DFT results

According to LDA, Hf4N5 [I4/m] (remark: doubtful: it includes the strain energy of another functional's geometry) has an enthalpy of formation of -2.3 eV/atom.
According to PBEsol+DMFT, Sr2FeTaO6 [Fm-3m] (remark: not the ground state) has a largest persistent d-electron local moment in the paramagnet of 4.679 Bohr magnetons and a largest unscreened (instantaneous) d-shell local moment of 4.709 Bohr magnetons.
At the r²SCAN level, Sr2MgV2O8 [R-3m] shows an enthalpy of formation of -2.9 eV/atom.
At the r²SCAN level, a neutral Sb vacancy in Sr3SbBr3 [Pm-3m] (28-atom cell) shows an average nearest-neighbor outward relaxation at the defect site of -0.016 Å and a largest atomic shift in the host crystal of 0.049 Å.